| crystal | space group | theory | remark | E_mix (ref. LiAg and CaAg, both Pm-3m) [meV/atom] |
|---|---|---|---|---|
| Li2CaAg3 | P-3m1 | DFT-r2SCAN | doubtful: the cell and its end members may not have kept one structure | 21 |